Calculated properties

With SCAN, we obtain for Zr3SSe2Te3 (space group P3m1) (keeping the Pt3SSe2Te3 lattice) a computed band gap Eg of 0.0 eV. With LDA, we obtain for BiAu2AgCa4 (space group R-3m) a computed band gap Eg of 0.0 eV. With PBEsol0, we obtain for 4H-germanium (+4.5% [0001]/[11-20] shear strain) a computed band gap Eg of 0.9 eV. With LDA, we obtain for Ga3NbTa4 (space group I4/mmm) a computed band gap Eg of 0.0 eV. With HISS, we obtain for K3Rb3H4Br2 (space group C2) a computed band gap Eg of 4.9 eV. With r²SCAN, we obtain for In5NAs4 (space group I4/mmm) a computed band gap Eg of 0.0 eV. Calculations on LuCaNaH6 (space group P-6) (biaxially strained by +1.6% in the (11-20) plane) with PBEsol+D3(BJ) yield a computed band gap Eg of 2.9 eV. Calculations on Sn4AgAuPd2 (space group P-3m1) (uniaxially strained by +1% along [0001]) with HSE12 yield a computed band gap Eg of 0.0 eV. With vdW-DF-cx, we obtain for SnCoF6 (space group I4/m) (spins antiparallel between neighbouring (110) planes) (remark: doubtful: the cells may differ in a second way, such as a distortion that only some of them made, so their differences needn't come from the stated change) a computed band gap Eg of 0.0 eV. Calculations on TiSnNbS6 (space group P-31c) with LDA yield a computed band gap Eg of 0.0 eV. Calculations on Ni7Co (space group Fm-3m) with AM05 yield a computed band gap Eg of 0.0 eV. With HSE06, we obtain for Bi2Se3 (space group P31c) (+1% biaxial strain in the (10-10) plane) a computed band gap Eg of 1.4 eV. As measured, unstrained Bi2Se3 (tetradymite, R-3m) has a band gap of 0.27 eV (298 K).